According to TASK, the (110) surface of CrAl (Imma) (8.6 Å film) (remark: doubtful) has a net spin moment of 0.77 μB/atom.

At the r2SCAN meta-GGA level, a neutral nickel monovacancy in tetragonal Sc2NiGa (#123) (simulation box of 32 atoms) shows an average DOS within approximately ±0.4 eV of the Fermi level of 0.583 states/eV per atom.

At the PBEsol+DMFT level, cubic Ni6SiGe (#225) shows a max. long-lived d moment (PM state) of 0.080 μB, a max. instantaneous d moment of 1.004 μB and a m*/m_band of 1.518.

According to DD-r2SCANH, a neutral potassium monovacancy (8-fold site) in rhombohedral K4MnBr6 (#167) (simulation box of 44 atoms) has a computed width of the largest electronic gap close to EF of 5.078 eV, a total spin moment per cell of 19 μB and a largest on-site spin moment of 4.673 μB.